First-principles data

Formula & Symmetry & Case & Functional & Remark & Result \\
\hline
Sc$_{3}$InO & Pm$\bar{3}$m, cubic & - & r2SCAN+rVV10 & - & magnetic moment 0.00 μB per atom \\
Pb$_{4}$Sb$_{2}$Te$_{7}$ & R$\bar{3}$m, rhombohedral & - & r2SCAN+rVV10 & - & incompressibility 37 GPa \\
ordered Sn$_{0.75}$Si$_{0.25}$ & P$\bar{4}$m2, tetragonal & (110) face & r2SCAN+rVV10 & - & γ$_{surf}$ 0.87 J m⁻² \\
Au$_{2}$SnF$_{8}$ & P$\bar{1}$, triclinic & - & r2SCAN+rVV10 & - & magnetic moment 0.00 μB per atom \\
Ti$_{2}$Sn & I4/mcm, tetragonal & - & GGA-PBEsol & with most of the surface rearranged & ⟨γ⟩_Wulff 1.374 J m⁻²; area fraction of the dominant facet family in the Wulff shape 40 %; degree of flatness of the equilibrium particle shape 1.24; elongation ratio of the Wulff shape 1; particle sphericity from the Wulff construction 0.96; formation energy of a 5-nanometer particle 0.019 eV/atom \\
RbP3O8 & P-3 & (0001) surface & r²SCAN & - & γ$_{surf}$ 0.38 J m⁻² \\
BaCaSb$_{3}$ & Pnna, orthorhombic & (201) face & r2SCAN+rVV10 & perhaps lowered by a distortion & γ$_{surf}$ 0.53 J m⁻² \\
Tl$_{24}$CaZn$_{7}$Cl$_{40}$ & I$\bar{4}$m2, tetragonal & (100) face & r²SCAN & - & γ$_{surf}$ 0.17 J m⁻² \\
La$_{3}$Sn$_{4}$ & Cmcm, orthorhombic & (114) face & GGA-PBEsol & - & vacuum work function 3.51 eV \\
NaCo₂Si₃ & Cmcm & - & r2SCAN+rVV10 & - & incompressibility 131 GPa \\
defect chalcopyrite HgGa$_{2}$Te$_{4}$ & - & - & r2SCAN+rVV10 & - & calculated E$_{g}$ (direct) 1.15 eV \\
Sr$_{24}$Hf$_{5}$ZrO$_{36}$ & P$\bar{3}$, trigonal & - & r2SCAN0 & - & calculated E$_{g}$ 6.42 eV \\